Calculated properties

[r2SCAN] an N dangling bond (backed by two Si) near the interface of Si3N4 on the polar faces of Al0.25Ga0.75N, 5.2 Å into the amorphous Si3N4 from interface 1, the metal face, (0001), of Al0.25Ga0.75N against Si3N4, total charge +1, reaction: N-H + H on an anion → bare N + H2 (remark: one path at one site in one model; the bonds that change differ from those named; a lower spin state wasn't relaxed; not checked against measurements): saddle-point energy referenced to the lone neutral dangling bond, a free H2 molecule and a hole at the Al0.25Ga0.75N VBM = 0.44 eV